DFT results

reaction MoO2(acac)2(g) + 1/4 O2(g) → Mo(s) + 7/2 CH3CHO(g) + 3 CO(g), acac: acetylacetonate
functional: optB88-vdW//rev-vdW-DF2
remark: this method missed its lab check, putting depositions too far uphill
electronic reaction energy: 5.78 eV
reaction free energy with each gas at 1 bar (200 °C): 1.13 eV
reaction free energy with each gas at 1 bar (300 °C): 0.25 eV
reaction free energy with each gas at 1 bar (400 °C): -0.61 eV

the reaction Ru(Me-amd)2(CO)2(g) + 5 CH3CH2OH(g) → Ru(s) + 5 CH3CHO(g) + 2 CH2CO(g) + 2 N2(g) + 6 CH4(g), Me-amd: N,N'-dimethylacetamidinate
functional: RPBE//rev-vdW-DF2
remark: this method missed its lab check, putting depositions too far uphill
electronic reaction energy: -0.26 eV
reaction free energy with each gas at 1 bar (200 °C): -7.63 eV
reaction free energy with each gas at 1 bar (300 °C): -8.93 eV
reaction free energy with each gas at 1 bar (400 °C): -10.22 eV